DFT results

## SrCa3Sb4S8F4 (P1, No. 1), wavelength: 2090
at 2090 nm, r2SCAN carried to HSE06's gap by Miller's rule results
maximum phase-matched d_eff at 2090 nm: 31.31 pm/V
phase-matched second-harmonic figure of merit d_eff²/n³ at a fundamental wavelength of 2090 nm: 45.11 pm²/V²
d_powder(2090 nm): 46.75 pm/V
largest nonlinear optical coefficient d at 2090 nm with all waves polarised in the same direction: 111.21 pm/V

## Ga8Te7Se5 (P1, No. 1), wavelength: 2090
at 2090 nm, r2SCAN carried to HSE06's gap by Miller's rule results
maximum phase-matched d_eff at 2090 nm: 60.21 pm/V
phase-matched second-harmonic figure of merit d_eff²/n³ at a fundamental wavelength of 2090 nm: 159.05 pm²/V²
d_powder(2090 nm): 57.70 pm/V
largest nonlinear optical coefficient d at 2090 nm with all waves polarised in the same direction: 109.62 pm/V